DFT results

r²SCAN gives Ru [Im-3m] (remark: doubtful: the cell is unstable against strain in DFT) an elastic constant C11 of 61.41 GPa, an elastic constant C12 of 432.1 GPa and an elastic constant C44 of 187.0 GPa.
GGA-PBE predicts that CdPbSe2 [P-4m2] (remark: doubtful: the cell is unstable against strain in DFT) has an elastic constant C11 of 45.40 GPa, an elastic constant C12 of 27.19 GPa, an elastic constant C13 of 33.00 GPa, an elastic constant C33 of 43.76 GPa and an elastic constant C44 of -11.11 GPa.
GGA-PBE gives PbCdSSe [P3m1, #156] (remark: doubtful: the cell is unstable against strain in DFT) an elastic constant C11 of 46.66 GPa, an elastic constant C12 of 29.62 GPa, an elastic constant C13 of 32.63 GPa, an elastic constant C33 of 53.30 GPa and an elastic constant C44 of -5.86 GPa.
GFN1-xTB (tight binding) predicts that ordered Sn0.25Si0.75 [P-4m2, #115] (in the GeSi3 lattice) has an elastic constant C11 of 154.5 GPa, an elastic constant C12 of 80.50 GPa, an elastic constant C13 of 99.77 GPa, an elastic constant C33 of 141.5 GPa and an elastic constant C44 of -18.45 GPa.
PET-OMAD-S+D3(BJ) (machine-learned potential) predicts that CaSc2S4 [Fd-3m, #227] has an elastic constant C11 of 108.8 GPa, an elastic constant C12 of 37.00 GPa, an elastic constant C13 of 73.32 GPa, an elastic constant C33 of 75.03 GPa and an elastic constant C44 of 35.34 GPa.
GGA-PBE predicts that SrLi4Te2Br2 [P4/mmm, #123] (in the Li4SrSe2Br2 lattice) has an elastic constant C11 of 48.34 GPa, an elastic constant C12 of 19.20 GPa, an elastic constant C13 of 28.95 GPa, an elastic constant C33 of 61.17 GPa and an elastic constant C44 of -4.38 GPa.
MACE-MPA-0 (machine-learned potential) predicts that Hf2InCsO6 [P4/mmm, #123] has an elastic constant C11 of 210.3 GPa, an elastic constant C12 of 122.2 GPa, an elastic constant C13 of 75.36 GPa, an elastic constant C33 of 319.7 GPa and an elastic constant C44 of -43.62 GPa.
SevenNet-0 (machine-learned potential) gives ZnPtSi2 [P-3m1, #164] an elastic constant C11 of 70.06 GPa, an elastic constant C12 of 71.64 GPa, an elastic constant C13 of 52.98 GPa, an elastic constant C33 of 223.8 GPa and an elastic constant C44 of 9.48 GPa.
PET-OMat-S (machine-learned potential) predicts that AlHf2NbO8 [I-4] (remark: doubtful: the cell is unstable against strain in DFT) has an elastic constant C11 of 389.4 GPa, an elastic constant C12 of 179.8 GPa, an elastic constant C13 of 110.5 GPa, an elastic constant C33 of 309.9 GPa and an elastic constant C44 of -74.51 GPa.
GGA-PBEsol gives SnMgO2 [P-6m2, #187] (remark: doubtful: the cell is unstable against strain in DFT) an elastic constant C11 of 93.56 GPa, an elastic constant C12 of 122.0 GPa, an elastic constant C13 of 66.13 GPa, an elastic constant C33 of 153.8 GPa and an elastic constant C44 of 33.86 GPa.
SevenNet-0 (machine-learned potential) predicts that ScYCe2O6 [P3m1, #156] has an elastic constant C11 of 172.9 GPa, an elastic constant C12 of 148.3 GPa, an elastic constant C13 of 77.95 GPa, an elastic constant C33 of 121.4 GPa and an elastic constant C44 of 52.02 GPa.
LDA gives InBN2 [P3m1, #156] (remark: doubtful: the cell is unstable against strain in DFT) an elastic constant C11 of -444.5 GPa, an elastic constant C12 of 836.6 GPa, an elastic constant C13 of 117.5 GPa, an elastic constant C33 of 613.6 GPa and an elastic constant C44 of 22.84 GPa.
CHGNet 0.3.0 (machine-learned potential) gives AlYLa2O6 [R-3, #148] an elastic constant C11 of 224.9 GPa, an elastic constant C12 of 122.6 GPa, an elastic constant C13 of 82.67 GPa, an elastic constant C33 of 206.2 GPa and an elastic constant C44 of 8.58 GPa.
SevenNet-l3i5 (machine-learned potential) predicts that Pd3CoSi4 [P4mm, #99] has an elastic constant C11 of 133.0 GPa, an elastic constant C12 of 149.4 GPa, an elastic constant C13 of 131.0 GPa, an elastic constant C33 of 240.8 GPa and an elastic constant C44 of 43.93 GPa.
GGA-PBEsol gives Al2NP [P3m1, #156] an elastic constant C11 of 182.8 GPa, an elastic constant C13 of 67.37 GPa, an elastic constant C33 of 254.6 GPa and an elastic constant C44 of 48.74 GPa.
LDA predicts that YAlO3 [P3m1, #156] (remark: doubtful: the cell is unstable against strain in DFT) has an elastic constant C11 of 273.9 GPa, an elastic constant C12 of 157.8 GPa, an elastic constant C13 of 77.78 GPa, an elastic constant C33 of 96.20 GPa and an elastic constant C44 of 65.35 GPa.